Calculated properties

Within GGA-PBEsol, a Li_i^{×} center in LiO in No. 189 (supercell of 36 atoms, under lithium-rich conditions) is found to have an energy of formation of 0.26 eV.
A neutral Cu-on-Na antisite (13-fold site) in Na2Cu4S3 in C2/m (36-atom cell, from the pure elements) was studied in PET-OMAD-S+D3(BJ) (machine-learned potential), where its energy of formation equals 2.48 eV.
Within GGA-PBEsol, a V_Nb^{×} center (site 1 of 3) in C2NbSi in No. 156 (pure-element reservoirs, 48-atom supercell) is found to have an energy of formation of 4.45 eV.
An In_Ga^{×} center (next to 4 As) in As2Ga2InN in No. 156 (pure-element reservoirs, 24-atom supercell) was studied in MACE-MPA-0 (machine-learned potential), where its energy of formation equals 0.64 eV.
Within GGA-PBEsol, an Al_Ga^{×} center in a sheet of AlGaTe2 (supercell of 36 atoms at an in-plane biaxial strain of -0.8%, chemical potentials of the pure elements) is found to have an energy of formation of 0.02 eV.
A Zn_Cd^{×} center (site 2 of 2) in Cd2S4SeZn3 in No. 8 (pure-element reservoirs, 30-atom supercell) was studied in MS2 (remark: doubtful: it includes the strain energy of another functional's geometry), where its energy of formation equals -0.24 eV.
A V_Sb^{×} center (site 3 of 3) in BiSb3Te6 in No. 8 (pure-element reservoirs, 30-atom supercell) was studied in PBE+D3 (remark: doubtful: it includes the strain energy of another functional's geometry), where its energy of formation equals 0.98 eV.
Within GGA-PBE, a V_Si^{×} center in HfO4Si in No. 65 (pure-element reservoirs, 24-atom supercell) is found to have an energy of formation of 11.58 eV.